Calculated properties

| crystal | symmetry | system | method | remark | result |
|---|---|---|---|---|---|
| Sr2ZrSnO6 | P4/mbm | - | TPSS | doubtful | direction-averaged hole mass mh (harmonic mean) 2.242 m₀ |
| Mo2Nb2CN3 | P3m1 | on the lattice of Mo2Ru2CN3 | PW91 | - | calculated electronic band gap 0.00 eV |